| Formula | Space group | Functional | Result |
|---|---|---|---|
| BaMg2P2 | I4/mmm | HSEsol | magnetic moment 0.00 μB/atom |
| Cu3SnS4 | No. 25 | r2SCAN+rVV10 | volume 19.0 Å³/atom |